Simulation summary

formula; symmetry; case; experiment; method; remark; result
Cd2SeTe2Zn; C222, #21; -; -; Stillinger-Weber (force field); doubtful: it relaxed to a cell whose proportions differ from the given one's by over 8%; lowest optical phonon at the zone centre (negative if imaginary) -45.13 cm⁻¹
β-Mg2Si; -; -; smallest direct gap = 2.17 eV; DFT-HSE06; -; calculated smallest direct gap 2.602 eV
As2CuGa3Te2; P-4m2, #115; -; -; HISS; -; calculated band gap 1.31 eV
Al4NP2Sb; P-4m2; +1.6% biaxial strain in the (110) plane; -; AM05; -; volume 19.3 Å³/atom
Al2AsP; P21/m, #11; -; -; GAM; without LO-TO splitting; top optical phonon 420 cm-1
C4GeSi5; I-4, #82; -; -; DFT-r2SCAN; doubtful; hole mass (harmonic mean over directions) 0.617 m_e
FeNi2Pt; P4/mmm, #123; -; -; SCAN; -; calculated band gap 0.00 eV
Al4HfTi2; I4/mmm, #139; -; -; DFT-HSE06; doubtful: it includes the strain energy of another functional's geometry; energy of formation -0.44 eV/atom
Au3Nb4; P6/mmm, #191; -; -; PET-OMat-S (machine-learned potential); -; volume 18.2 Å³/atom
Mg2ZrO4; C2/m; -; -; PBEsol+U; -; "transverse speed of sound in a polycrystal 3.886 km/s; elastic Debye temperature 549.5 K"
AlIrLi2O4; P2/m, #10; (100) plane strained biaxially by +2%, remaining dimensions unchanged; -; DFT-HSE06; -; calculated band gap 3.38 eV
GeSn; P3m1, #156; -; -; DFT-r2SCAN; -; lowest optical phonon at the zone centre (negative if imaginary) 37.25 cm⁻¹
PdAuSn4; P4/mmm; -; -; DFT-PBEsol; without LO-TO splitting; top optical phonon 159 cm-1
VW; P21/m, #11; -; -; DFT-HSE06; -; volume 14.4 Å³/atom
CaO; -; uniaxially strained by +1.6% along [110]; -; r2SCAN+D3(BJ); -; "energy relative to the unstrained cell 2.134 meV/atom; uniaxial stress, positive in tension 3.124 GPa"
CdF2Se2Sr2; P-4m2, #115; -; -; GLLB-SC; -; calculated band gap 3.59 eV
α-Cr2Zr; -; -; -; PET-OMAD-S (machine-learned potential); -; "longitudinal speed of sound in a polycrystal 5.288 km/s; transverse speed of sound in a polycrystal 2.016 km/s; elastic Debye temperature 278.6 K"
AlCo2Sc; Fm-3m, #225; lattice fixed to that of ScCo2Sn; -; v2-sregTM; -; "density of states within about 0.2 eV of the Fermi level 0.232 states/eV per atom; mean Fermi velocity 2.832 10⁵ m/s; largest spin moment on one atom 0.001 μB"
Ba2LiNi; R3m, #160; -; -; DFT-PBEsol; -; bulk modulus 13 GPa
C4NbTa2Ti; P4/mmm, #123; -; -; DFT-PBEsol; -; bulk modulus 321 GPa
rhombohedral alite (Ca3O5Si); -; -1.2% (10-10) biaxial strain; "unstrained Ca3O5Si (hatrurite, R3m): density = 3.02 g/cm³; unstrained Ca3O5Si (rhombohedral, R3m): c = 25 Å"; DFT-PBEsol; -; "lattice constant c 24.76 Å; density 3.174 g/cm³; mean distance to the nearest neighbour 1.942 Å; shortest distance from Ca to its first shell of neighbours 2.293 Å; longest distance from Ca to its first shell of neighbours 2.461 Å; strain normal to the (10-10) plane 0.914 %"
CaMg3Se4; Cm, #8; -3.6% strain along [010], no Poisson relaxation; -; DFT-r2SCAN; -; "mean distance to the nearest neighbour 2.570 Å; shortest distance from Mg to its first shell of neighbours 2.518 Å; longest distance from Mg to its first shell of neighbours 2.628 Å"
AgAuK2Te2; P-6m2, #187; -; -; DFT-HSE06; -; energy of formation -0.76 eV/atom
AgPdSn2; P4/mmm, #123; -; -; SCAN+rVV10; -; "density of states within about 0.2 eV of the Fermi level 0.369 states/eV per atom; mean Fermi velocity 8.051 10⁵ m/s"